r²SCAN gives Ni substituting for Ag in Li2AgIn (space group F-43m) (1 in 8) a density of states within about 0.4 eV of the Fermi energy of 0.329 states/eV per atom. rev-vdW-DF2 gives I_Se (site 6 of 6) in MoWSe3Te (space group P3m1, no. 156) (I doping level: 16.7%) a unit cell dimension a of 3.378 Å, a c of 27.09 Å, an average nearest-neighbor distance at the 3-coordinate dopant site of 2.856 Å and a relative variation of the volume per atom of 2.948 %. r2SCAN+rVV10 gives orthorhombic perovskite MgNaF3(001) (10.7 Å thick) a surface energy γ of 0.90 J/m2. r²SCAN gives TaScGe4 (space group F222, no. 22) (remark: doubtful: it includes the strain energy of another functional's geometry) a formation energy of -0.32 eV atom⁻¹. Experiment gives Au (fcc, Fm-3m) a mean surface energy of 1.4 J/m² (solid surface tension). revPBE+D3(BJ) predicts that hcp Au(0001) (12.2 Å thick) has a surface energy γ of 1.70 J/m2. Experimentally, bulk ZrNi (CrB type, Cmcm) has a band gap of 0 eV (a metal, no gap). PBE predicts that the (001) surface of B33 ZrNi (space group Cmcm) (12.2 Å film) has a calculated band-gap energy of 0.00 eV. revTPSS gives AsP (space group R3m) (remark: doubtful: it includes the strain energy of another functional's geometry) a formation energy of 0.08 eV atom⁻¹. Experiment gives SnO (P4/nmm) an ionisation energy of 4.65 eV (film, p-type, measured in air, photoelectron spectroscopy in air). vdW-DF-cx gives an isolated sheet of romarchite (SnO) (1-layer-thick film) an IP of 5.21 eV. PBEsol gives CuRbBr3(010) (space group Pbcn, no. 60) (12.2 Å thick) (remark: not the ground state) a surface energy γ of 0.09 J/m2. PBEsol+D3 predicts that a slab cut parallel to the (110) plane of K (t ≈ 11 Å, outermost K atoms replaced with Mg) has a calculated band-gap energy of 0.00 eV. PBE predicts that delafossite CoPdO2 (remark: doubtful: the average over energy may be far from the value at the Fermi level itself, and can even change the other way) has a density of states within about 0.4 eV of the Fermi energy of 0.350 states/eV per atom. rev-vdW-DF2 predicts that Bi_Mo (site 1 of 4) in Mo4SSeTe6 (space group Pm, no. 6) (sublattice concentration 1/8) has a unit cell dimension a of 6.027 Å, a b-axis length of 3.471 Å, a c of 14.34 Å, an average nearest-neighbor distance at the 6-coordinate dopant site of 3.056 Å and a relative variation of the volume per atom of 5.706 %.